{"compound": "wurtzite AlN", "space_group": "P63mc", "system": "Ti on Al's site, charge -1, 2 unpaired electrons, no free-carrier scattering, 1e20 defects/cm³", "method": "r2SCAN + T-matrix and Boltzmann transport", "remark": "this method missed its lab check on dopants that give free carriers; the defect's scattering is probably a little low; leaves out scattering by the defect's spin or reorientation", "κ_lat perpendicular to c at room temperature [W/mK]": 160, "κph(300 K) along c [W/mK]": 149}
{"compound": "zinc-blende InAs", "space_group": "F-43m", "system": "V on In's site, neutral, 2 unpaired electrons, 1e20 defects/cm³", "method": "PBEsol (partly with r2SCAN force constants) + T-matrix and Boltzmann transport", "remark": "the same calculation in r2SCAN missed its lab check; leaves out scattering by the defect's spin or reorientation; the host's gap nearly or wholly closes in this functional", "κ_lat at room temperature with boundary scattering (L = 20 nm) [W/mK]": 2.67, "κ_lat at room temperature with boundary scattering (L = 100 nm) [W/mK]": 5.23, "κ_lat at room temperature with boundary scattering (L = 1000 nm) [W/mK]": 9.75}
{"compound": "zincblende carborundum", "system": "chromium substituting for carbon, defect charge +2, 2S = 2, off-center Cr (vacancy-interstitial-like geometry), n_def = 1×10²⁰ cm⁻³, phonon-carrier scattering not included", "method": "r2SCAN + T-matrix and Boltzmann transport", "remark": "this method missed its lab check on dopants that give free carriers; the defect's scattering is probably a little low; leaves out scattering by the defect's spin or reorientation; may not be converged in the phonon mesh; rough, as a distortion around the defect is nearly unstable; the force constants are rough", "κL (300 K, defect IFC perturbation only) [W/mK]": 158}
{"compound": "monoclinic zirconium oxide", "space_group": "P21/c, monoclinic", "system": "interstitial nickel, 1E20 defects/cm3, charge +2 each, free-carrier scattering off, lattice constants a < b < c", "method": "PBEsol (partly with r2SCAN force constants) + T-matrix and Boltzmann transport", "remark": "the same calculation in r2SCAN missed its lab check on dopants that give free carriers; the defect's scattering is probably a little low; the host's anharmonic force constants fit less well than usual", "lattice thermal conductivity along the a axis at room temperature [W/mK]": 9.16, "κL along b at room temperature [W/mK]": 10.9, "phonon thermal conductivity normal to the (001) plane at room temperature [W/mK]": 8.13}
{"compound": "α-Al2O3", "space_group": "R-3c", "system": "Bi on Al's site, charge +2, no free-carrier scattering, averaged over directions", "method": "r2SCAN + T-matrix and Boltzmann transport", "remark": "this method missed its lab check on dopants that give free carriers; the defect's scattering is probably a little low; may not be converged in the phonon mesh", "phononic thermal conductivity at room temperature with 1 × 10¹⁷ defects per cubic centimeter [W/mK]": 39.5, "phonon heat conductivity for 1 × 10¹⁸ defects per cubic centimetre at room temperature [W/mK]": 39.0, "kL (300 K, defect conc. 1e19 cm⁻³) [W/mK]": 35.8, "κph (T = 300 K, N_def = 1 × 10²⁰ cm⁻³) [W/mK]": 24.8, "κph (T = 300 K, n_def = 1 × 10²¹ cm⁻³) [W/mK]": 9.71}
{"compound": "ZnInGaO4 (IGZO)", "space_group": "R3m, rhombohedral", "system": "interstitial boron, ordered structure, charge state +3, phonon-carrier scattering neglected, directionally averaged", "method": "HSE06 (partly with r2SCAN force constants) + T-matrix and Boltzmann transport", "remark": "the same calculation in r2SCAN missed its lab check on dopants that give free carriers; the defect's scattering is probably a little low; rough, as it's largely extrapolated to long waves; the real, disordered material conducts heat much less well", "κph (T = 300 K, n_def = 1 × 10²¹ cm⁻³) [W/mK]": 6.26}
{"compound": "cubic diamond (carbon)", "system": "interstitial magnesium, defect charge -2, concentration 1e20 cm⁻³, carrier-phonon scattering not included", "method": "HSE06 (partly with r2SCAN force constants) + T-matrix and Boltzmann transport", "remark": "the same calculation in r2SCAN missed its lab check on dopants that give free carriers; from a small supercell, whose images affect the defect strongly", "κ_lat at room temperature with boundary scattering (L = 20 nm) [W/mK]": 53.8, "κ_lat at room temperature with boundary scattering (L = 100 nm) [W/mK]": 118, "κ_lat at room temperature with boundary scattering (L = 1000 nm) [W/mK]": 199}
{"compound": "zinc-blende GaSb", "space_group": "F-43m", "system": "W on Ga's site, charge +1, 2 unpaired electrons, no free-carrier scattering, 1e20 defects/cm³", "method": "r2SCAN + T-matrix and Boltzmann transport", "remark": "this method missed its lab check on dopants that give free carriers; the defect's scattering is probably a little low; leaves out scattering by the defect's spin or reorientation", "κ_lat at room temperature with boundary scattering (L = 20 nm) [W/mK]": 3.63, "κ_lat at room temperature with boundary scattering (L = 100 nm) [W/mK]": 7.24, "κ_lat at room temperature with boundary scattering (L = 1000 nm) [W/mK]": 13.1}
{"compound": "B4 zinc monoxide", "system": "manganese substituting for zinc, 1×10^20 uncharged defects per cm³, each with 5 unpaired electrons, mean over directions", "method": "r2SCAN + T-matrix and Boltzmann transport", "remark": "this method missed its lab check; leaves out scattering by the defect's spin or reorientation", "κ_lat at room temperature with boundary scattering (L = 20 nm) [W/mK]": 10.8, "κ_lat at room temperature with boundary scattering (L = 100 nm) [W/mK]": 21.2, "κ_lat at room temperature with boundary scattering (L = 1000 nm) [W/mK]": 34.7}
{"compound": "corundum-type gallia", "system": "interstitial aluminum, defect charge +3, concentration 1e20 cm⁻³, carrier-phonon scattering not included", "method": "PBEsol (partly with r2SCAN force constants) + T-matrix and Boltzmann transport", "remark": "the same calculation in r2SCAN missed its lab check on dopants that give free carriers; the defect's scattering is probably a little low", "κ_lat perpendicular to c at room temperature [W/mK]": 11.1, "κph(300 K) along c [W/mK]": 11.8}
{"compound": "cubic boron nitride", "system": "interstitial molybdenum, charge q = 0, n_def = 1×10²⁰ cm⁻³", "method": "r2SCAN + T-matrix and Boltzmann transport", "remark": "this method missed its lab check", "κ_lat at room temperature with boundary scattering (L = 20 nm) [W/mK]": 42.2, "κ_lat at room temperature with boundary scattering (L = 100 nm) [W/mK]": 75.3, "κ_lat at room temperature with boundary scattering (L = 1000 nm) [W/mK]": 104}
{"compound": "zincblende gallium monoarsenide", "space_group": "F-43m, cubic", "system": "interstitial chromium, q = +1, 5 unpaired spins, without phonon-carrier scattering", "method": "r2SCAN + T-matrix and Boltzmann transport", "remark": "this method missed its lab check on dopants that give free carriers; the defect's scattering is probably a little low; leaves out scattering by the defect's spin or reorientation", "phononic thermal conductivity at room temperature with 1 × 10¹⁷ defects per cubic centimeter [W/mK]": 42.5, "phonon heat conductivity for 1 × 10¹⁸ defects per cubic centimetre at room temperature [W/mK]": 42.1, "kL (300 K, defect conc. 1e19 cm⁻³) [W/mK]": 38.4, "κph (T = 300 K, N_def = 1 × 10²⁰ cm⁻³) [W/mK]": 25.0, "κph (T = 300 K, n_def = 1 × 10²¹ cm⁻³) [W/mK]": 10.6}